First-principles data

We ran ωB97X-D3(BJ) on gaseous VO2Br⁺ (doublet, cation of: bromodioxovanadium) and found that its distance between the central V atom and a coordinating O atom is 1.543 Å, its r(V-Br) is 2.506 Å, its bond angle ∠(Br–V–O) is 104 ° and its θ(O–V–O) is 107 °.
We ran ωB97X-D3(BJ) on gaseous VO2 (name: vanadium dioxide) and found that its distance between the central V atom and a coordinating O atom is 1.600 Å and its θ(O–V–O) is 120 °.